Calculated properties

LDA predicts that Sn substituting for S in 2H-WS2 [P63/mmc] (1 in 16) (remark: doubtful: it includes the strain energy of another functional's geometry) has a substitution energy E_sub of 3.46 eV.
r2SCAN predicts that a Cu-for-Bi substitution (site 2 of 2) in rhombohedral barium bismuthate (1 in 6) has an a-axis length of 6.046 Å, a length of lattice vector c of 14.83 Å, an average distance from the dopant site to its 6 nearest neighbors of 2.083 Å and an atomic volume change ΔΩ/Ω0 of -5.582 %.
PBEsol predicts that the (001) surface plane of BiNbO4 (bismuth niobate) [I41/a] (8.4 Å film) has a surface energy of 0.60 J/m^2.
HSE06 gives a ZnMoN2(11-20) slab [P63/mmc] (4.3 Å film) an ionization potential of 4.60 eV.
HISS predicts that a CoAs2O6(10-11) slab [P-31m] (9.1 Å film) (remark: not the ground state) has a maximum local spin moment of 2.749 Bohr magnetons.
r2SCAN+rVV10+SOC gives a Bi-for-S substitution (next to 1 Co and 3 Ni) in FeCoNi4S8 [I-4m2] (1 in 16) (remark: doubtful: it includes the strain energy of another functional's geometry) a substitution energy E_sub of 1.62 eV.
evGW0@r2SCAN predicts that K3ScCl6 [R-3] has a calculated maximum gap around the Fermi energy of 8.772 eV and a calculated electronic gap between occupied and empty levels of 8.772 eV.
r2SCAN predicts that a CsCl-type ScPt(110) slab (9.2 Å film) has a surface energy of 1.21 J/m^2.